First-principles data

| Compound | Space group | Method | Lightness (L*) | CIELAB a* | CIELAB yellow-blue coordinate b* | Colour coordinate C* (CIELAB) |
|---|---|---|---|---|---|---|
| HgCd2O3 | Imm2 | r²SCAN | 46 | 1 | 3 | 3 |
| La₂Pt₄Al₅ | Fmmm | r²SCAN | 77 | -1 | 6 | 7 |
| CoNi₂ | I4/mmm | r²SCAN | 84 | 0.00 | -1 | 1 |
| RhAu₂Bi₈ | C2/m | r2SCAN+rVV10 | 83 | 0.00 | -1 | 1 |
| Sr2NiSn6 | Amm2 | r²SCAN | 79 | -1 | 4 | 4 |
| SrPd₂P₂ | I4/mmm | r²SCAN | 70 | 3 | 2 | 4 |
| La₃MgCu₂ | P4/mmm | r²SCAN | 79 | 2 | -1 | 2 |
| Sc2IrPdAl4 | Amm2 | r²SCAN | 77 | 1 | 7 | 7 |
| ScZr2NiAg2Al3 | Amm2 | r²SCAN | 76 | 1 | 1 | 1 |
| ordered LaSb₀.₅P₀.₅ | P4/mmm | r2SCAN+rVV10 | 64 | 2 | -3 | 3 |
| YIn | Cmcm | r²SCAN | 71 | 0.00 | 9 | 9 |
| SrZnAl | C2/m | r²SCAN | 82 | -3 | 6 | 7 |
| YPd3AuB | P6/mmm | r²SCAN | 80 | 2 | 6 | 6 |
| CrNiRh₆ | P4/mmm | r²SCAN | 89 | 1 | 2 | 3 |
| Mg₂Pd₂CuZn₅ | P4/mbm | r²SCAN | 91 | -1 | 9 | 9 |
| Mg₄Ga₂Bi | I4̄m2 | r²SCAN | 83 | 1 | -3 | 4 |
| YAgIn6 | Cmmm | r²SCAN | 90 | 0.00 | 2 | 2 |
| SrHfAs₂ | R3̄m | r²SCAN | 72 | -5 | 18 | 18 |
| CoPdAl2 | P4/mmm | r²SCAN | 65 | 3 | -2 | 4 |
| FeB2 | Pmmn | r²SCAN | 70 | 4 | -3 | 5 |
| Gd₃Zn₁₁ | Immm | r²SCAN | 81 | -1 | 2 | 3 |
| Eu4As2O | I4/mmm | r2SCAN+rVV10 | 58 | 0.00 | -7 | 7 |
| Cu₃Zn | Imm2 | r²SCAN | 91 | 0.00 | 11 | 11 |
| Ho₄CoCd | F4̄3m | r²SCAN | 78 | 0.00 | -6 | 6 |